Computed values

Q: What does WC give for a La_Sr center in SrCa₇ (#225) (on 1 of 4 sublattice sites)?
A: The density of states within about 0.4 eV of the Fermi level is 1.301 states/eV per atom.

Task: estimate the PBEsol result for BaI₄ (#2) (remark: doubtful).
Answer: electron effective mass 1.28 m_e

Task: estimate the optB88-vdW result for Ag2TcBr6 (R-3).
Answer: lowest optical phonon at the zone centre (negative if imaginary) 26.56 cm⁻¹

Q: What does r²SCAN+rVV10 give for a HfTiCu(110) slab (#129) (d_slab = 10.8 Å)?
A: The work function is 4.07 eV.

Task: estimate the LDA result for the (0001) surface of BaMg3 (P63/mmc) (5.4 Å film) (remark: doubtful: it includes the strain energy of another functional's geometry).
Answer: surface energy 0.54 J/m2

Task: estimate the PBEsol result for a Sc₅Se₄S(010) slab (#71) (d_slab = 10.7 Å).
Answer: density of states within about 0.2 eV of the Fermi level 0.689 states/eV per atom

Q: What does LDA give for a (100) thin film of YPd₂Ga (around 7 angstroms thick, outermost gallium swapped out for aluminum)?
A: The density of states within about 0.2 eV of the Fermi level is 0.642 states/eV per atom.

Task: estimate the PET-OMAD-S (machine-learned potential) result for TaMo₃Se₆Te₂ (#8) (remark: doubtful: it includes the strain energy of another functional's geometry).
Answer: formation energy -0.62 eV/atom